Computed values

compound, functional, remark, result
"crystalline HfAlN2/amorphous Al2O3, with 2 O/nm² at the interface", r²SCAN, a learned potential made the glass, work function of the metal surface exposed by separating the interface 4.093 eV; unrelaxed work of adhesion 3.215 J m-2
Co(0001) on LaAlO3(10−14), r2SCAN+rVV10, -, interface distance d_int 1.63 Å
"PbHfO3/SrZr0.75Sn0.25O3, coherently strained to (001)-oriented PbHfO3", a dielectric-dependent hybrid + SOC, this method failed a lab check: barrier for electrons, conduction band step from PbHfO3 to SrZr0.75Sn0.25O3 1.410 eV
orthorhombic TiP2S6(110)/orthorhombic Ag2GeS3(100) interface, r2SCAN+rVV10, -, work of separation (WoS) 0.18 J m-2; minimum distance across the interface d_min 2.77 Å; dipole-induced potential shift at the interface -0.15 eV
Sr(111) on YB2(10−11), r2SCAN+rVV10, -, interfacial cleavage energy 1.40 J m-2; W_adh (upper limit 2 × metal surface energy) 0.86 J m-2; θc 0 °; interface distance d_int 2.65 Å
hexagonal ZnO(11-20)/rhombohedral Fe2O3(01-12) interface, r2SCAN+rVV10, -, work of separation (WoS) 2.30 J m-2; minimum distance across the interface d_min 1.90 Å; dipole-induced potential shift at the interface -0.30 eV
SnSe(100) [Pnma]/hexagonal Sc2O2S(0001) interface, r2SCAN+rVV10, -, work of separation (WoS) 0.42 J m-2; minimum distance across the interface d_min 2.92 Å; dipole-induced potential shift at the interface -0.13 eV
film of CoGa3 on 4H-SiC(0001), r2SCAN with HSE06 band edges, this method failed its lab check, n-SBH 0.83 eV; p-SBH 2.30 eV
orthorhombic ThSe2(101) deposited on cubic InAs(110), r2SCAN+rVV10 with HSE06 band edges, -, valence band step from InAs to ThSe2 -0.97 eV; conduction band step from InAs to ThSe2 -0.21 eV
orthorhombic YF3(010)/δ-NbN(100) interface, r2SCAN+rVV10, this method missed its lab check, out-of-plane static εr of the film 8.95
Fm-3m PbS(111) on R-3 NiTiO3(0001), r2SCAN+rVV10, -, work of separation (WoS) 0.87 J m-2; minimum distance across the interface d_min 2.29 Å; dipole-induced potential shift at the interface -0.41 eV
tetragonal Ti5Te4(100)/monoclinic ScAl3N4(010) [wurtzite (11-20)] interface, r2SCAN+rVV10, this method failed a lab check: work of separation, work of separation (WoS) 0.55 J m-2
tetragonal Zr2Ni(110) contact on hexagonal BN(0001), r2SCAN+rVV10 with HSE06 band edges, this method failed a lab check: a barrier's change between two metals on one substrate, n-SBH 1.76 eV; p-SBH 3.76 eV
tetragonal MnPd(001) contact on tetragonal InGaP2(001) [zincblende (100)], r2SCAN+rVV10 with HSE06 band edges, this method failed a lab check: a barrier's change between two metals on one substrate, n-SBH 1.37 eV; p-SBH 0.41 eV
hexagonal BeO(10-10)/β-Mo2N(100) interface, r2SCAN+rVV10, this method missed its lab check, out-of-plane static permittivity of the film's bulk crystal 6.71; bulk high-frequency dielectric constant of the film material along the film normal 2.95
cubic ScPt3(111)/hexagonal MoTe2(0001) interface, r2SCAN+rVV10, this method failed a lab check: work of separation, work of separation (WoS) 1.19 J m-2